| formula | system | functional | remark | result |
|---|---|---|---|---|
| Ir(C2H4)2Cp adsorbed on Ir(211) precovered with 5.5 H per nm² | 1.82 nm² cell | rev-vdW-DF2 | this method missed its lab check on clean surfaces | formation energy (against Ir(C2H4)2Cp(g)) -2.73 eV; adsorption energy relative to that on the clean surface (positive = destabilized) 0.95 eV |
| Pca2₁ ZrO₂ with 3.12% Ba on cation sites, compensated by vacancies on 1.56% of O sites | mechanically free, single Zr₃₁BaO₆₃ SQS, monodomain, long axis as 1, polarization as 3, sign of P taken from the fluorite reference | DFT (LDA) | not checked against measurements | piezoelectric charge constant d33 -3.7 pm/V; piezoelectric charge constant d31 -0.3 pm/V; piezoelectric charge constant d32 -4.1 pm/V; piezoelectric charge constant d15 -2.0 pm/V; piezoelectric charge constant d24 8.2 pm/V; effective thin-film piezoelectric constant d33,f, clamped in plane, along c -5.18 pm/V |
| O vacancy trapping two H in amorphous InGaZnO₄ prepared by cooling at 3 K/ps | - | HISS | a learned potential made the glass; not checked against measurements | SD over sites of the vacancy-filling reaction energy per H atom, H₂ gas as source, charge 0 before and 0 after filling, EF = E_CBM 0.27 eV; SD over sites of the vacancy-filling reaction energy per H atom, H₂ gas as source, charge +2 before and 0 after filling, EF = E_CBM 0.44 eV |
| polar orthorhombic (Pca21) Hf0.5Zr0.5O2 with Gd on 6.25% of the cation sites and compensating vacancies on 1.56% of the O sites | (111) film at +3% biaxial strain, one quasi-random Hf15Zr15Gd2O63 cell, lowest unconstrained path found for polarization reversal in 32 formula units | r²SCAN+rVV10 | 4f levels left out | transition-state cell volume normalised by the number of cation sites 34.82 Å³; calculated band gap Eg (at the transition state) 3.93 eV |
| splitting of adsorbed CN into adsorbed carbon and nitrogen atoms on the (111) surface of rhodium already carrying 6.0 nitrogen atoms per square nanometer | surface cell area 1.01 nm² | harmonic transition-state theory on RPBE//rev-vdW-DF2 | the layer rearranges into a lower form than its reference; the layer has a lower arrangement that the search missed | common logarithm of the rate constant of the back reaction in s⁻¹ per site, at 300 °C and unit coverages -0.1 |
| non-crystalline SiO₂ with 4.1 surface OH groups per square nanometer | reaction [C4H10O2Si]H* + Ru(EtCp)2 → [C4H10O2Si]Ru(EtCp)* + EtCpH (Ru(EtCp)2 = bis(ethylcyclopentadienyl)ruthenium) at a full inhibitor layer of butyltrihydroxysilane (bound by Si(nBu)(OH)3 + H* → SiC4H11O2* + H2O; 2.8 per nm²), in-plane cell area 1.45 nm², pressure of the gas 10 Pa | transition-state theory on ωB97M-V//r²SCAN+rVV10 | not checked against measurements; one patch of a glass that a learned potential made; the slab has a lower form; with estimated vibrations | log10 of net reaction events per site per second at 150 °C, disregarding competing reactions -20.4; log10 of net reaction events per site per second at 250 °C, disregarding competing reactions -16.5; log10 of net reaction events per site per second at 350 °C, disregarding competing reactions -14.1 |
| HfCp(NMe2)3 adsorbed on bare Mo(110) | associative (non-dissociative) adsorption at 0.89 nm⁻² | r²SCAN+rVV10 | - | net QTAIM charge of the adsorbate -0.51 e; ΔWF on adsorption -1.71 eV |
| 1T-PtSe₂-monolayer-supported Rh2 cluster | - | r²SCAN+rVV10 | this method missed its lab check; reactions weren't searched for, so a lower one may exist | energy difference E(surface bonds broken) − E(lowest intact form) -1.56 eV |
| Al₂O₃ | primary O recoil, corundum, PKA CN = 4 (Al), N = 190 atoms, T = 0 K, impulse ~3° off [1̄010] and 48° off a PKA→ligand vector, impact parameter b = 0.1 Å for the O atom 2.5 Å ahead | r²SCAN molecular dynamics | not checked against measurements | stored defect energy after relaxation (22.6 eV PKA) 11.20 eV; stored defect energy after relaxation (24.8 eV PKA) 11.44 eV |
| Ru(0001), with a full layer of H in fcc hollows | - | PBEsol on r²SCAN+rVV10 geometries | - | electron work function 5.03 eV |
| aqueous cleavage of the Zn-O bond of Zn(OH)(H2O)2-OIn(OH)2(H2O) (a cluster model of an oxide of In, Ga, Zn or Sn, such as IGZO or ITO) by H2O2 (keeping its O-O bond) | 3 added explicit waters, c(etchant) = 1 mol/L, via initial addition of the new group to the metal | ωB97M-V/SMD//B3LYP-D4 | this method missed its lab check; the metal has fewer neighbors than in many solids, so may react far more easily than its film; the metal may hold too few waters; ωB97M-V's barriers on metals are below measured ones; forms with a further bridge, which can be much lower, were left out | activation free energy at 25 °C (largest rise from the reactants or any earlier minimum) 31.9 kJ/mol; log10(k_Eyring/s⁻¹) per bond at 25 °C with 1 mol/L etchant 7.2 |
| GaAs:Be (F-43m, N_Be = 8.1×10²⁰ cm⁻³, 3.7% of Ga sites) | neutral dopant in a -43m configuration, repeated periodically, cell clamped at the dopant-free r2SCAN lattice | DFT (r2SCAN) | not checked against measurements | average first-shell distance around beryllium 2.305 angstrom; magnitude of the Be off-centring from the lattice site 0.00 angstrom; mean nearest-neighbour distance at the substitution site in the pristine host 2.454 angstrom |
| F-substituted a-HfO₂, 0.8 of the initial 6.7 OH per nm² exchanged for F | reaction OH(surface) + 1/2 F2(g) → F(surface) + 1/2 O2(g) + 1/2 H2(g), 1.20 nm² surface cell | r²SCAN+rVV10 | not checked against measurements; one patch of a glass that a learned potential made | mean differential reaction energy over the range from zero to this coverage -1.08 eV |
| the reaction MoI* → Mo* + I* on Si-terminated tetragonal MoSi2(112) | - | harmonic transition-state theory on RPBE//rev-vdW-DF2 | - | decadic logarithm of the forward rate coefficient in s⁻¹ at 200 °C 3.7; decadic logarithm of the forward rate coefficient in s⁻¹ at 300 °C 5.2; decadic logarithm of the forward rate coefficient in s⁻¹ at 400 °C 6.2; common logarithm of the rate constant of the back reaction in s⁻¹ per site, at 300 °C and unit coverages 11.5 |
| diamond cubic Si | Mg substitutional (Mg_Si), μ_tot(q = -1) = 1 μB, μ_tot(q = -2) = 0 μB | HISS | from an extrapolated curve; such barriers missed their lab check, and real ones can be far lower | classical hole-capture energy barrier from the crossing of the configuration-coordinate curves, initial charge -2 1.31 eV |
| gaseous In(SiH3)2⁻ | singlet, anion of: bis(silyl)indium | ωB97X-D3(BJ) | - | q_Hirshfeld(In) -0.17 e; Hirshfeld charge on each silyl ligand -0.41 e |